copper in Fm-3m, W-F complex formed by replacing two Cu atoms with one W and one F, 108-site supercell, 4.59 Å apart, on lattice sites 4.37 Å apart, sharing no host neighbours / r2SCAN / minimum F-Cu distance: 2.22 Å / distance of the fluorine atom from its nominal lattice position: 0.39 Å